BeZnO2 [Pmc21, no. 26] | r²SCAN, without spin-orbit coupling, over all directions | average electron effective mass: 0.39 m₀
Ge7Si3O20 [Cmmm] | r²SCAN, without spin-orbit coupling, over all directions | average electron effective mass: 0.34 m₀